First-principles data

With rev-vdW-DF2, we obtain for ZnHg2Se3 [P1] (remark: doubtful: the cell and its end members may not have kept one structure) an E_mix (ref. HgSe and ZnSe, both P3221) of 16.85 meV atom⁻¹.